DFT results

We ran PBE on tetragonal MgCdO2 (P4/mmm, no. 123) and found that its theoretical Eg is 0.40 eV.
When a tetragonal Ca3CdO4(110) slab (P4/mmm, no. 123) (9.5-Å-thick slab) is calculated with PBE, the CBM depth below vacuum is 1.72 eV.